Calculated properties

Sc₂SeTe₂, two-dimensional structure | DFT-PBEsol (remark: doubtful) | EA: 4.71 eV
monoclinic Hf₃SSe₅ (space group Cm), two-dimensional structure, 2-layer-thick film | PBE+D3(BJ) | EA: 5.04 eV
rhombohedral MgZnO₂ (space group R3̄m), (112̄0)-oriented surface, film 4.5 angstroms in thickness | DFT-PBEsol | EA: 4.07 eV
SiGe (space group R-3m), (11-20) surface, 9.9 Å film, hydrogen-capped | DFT-PBE | EA: 3.61 eV